Ni diffusing by the vacancy mechanism in ruthenium monosilicide (RuSi) in No. 221 (replacing silicon, with a silicon-site vacancy as its partner) was studied in r2SCAN (remark: not checked against measurements; may not be converged with the cell's size), where its binding energy of the solute–vacancy pair (positive values mean binding) equals -0.22 eV. atomic O adsorbed on Ru(10-15) precovered with 1.2 dmpd per nm² (1.69 nm² cell, dmpd: 2,4-dimethylpentadienyl) was studied in rev-vdW-DF2, where its Bader net charge Q_ads equals -0.84 e, its adsorption-induced work function change equals 0.08 eV and its highest harmonic vibrational frequency of the adsorbate equals 554 1/cm. Nb on Hf's site near the interface of monoclinic HfO2(001) on amorphous SiO2 (m-HfO₂, 1.0 Å from interface 2, 7×O coordination) was studied in TASK (remark: one site in one model; the same calculation in HSE06 missed its lab check), where its U_eff (q = 0) equals 0.64 eV. An O atom (bonded to 2 In and 2 Ga; 3.29 Å from the defect) at interstitial H (charge -1; as a hydroxyl; nearest metals Ga at 2.4 Å, In at 2.6 Å, Ga at 2.7 Å, Ga at 2.8 Å and Ga at 3.1 Å) in amorphous In-Ga oxide (In:Ga = 1:2) was studied in LAK on r²SCAN geometries (remark: such values missed their lab check; a learned potential made the glass; metals trap two of the electrons, and in HSE06 such forms are almost never as stable as charge +1; includes a lasting rearrangement of the glass), where its ¹⁷O quadrupole coupling constant (C_Q) equals -3.33 MHz.